According to r²SCAN, MnHg2O3 (Pmmn) has a magnetic moment per atom of 0.00 Bohr magnetons per atom.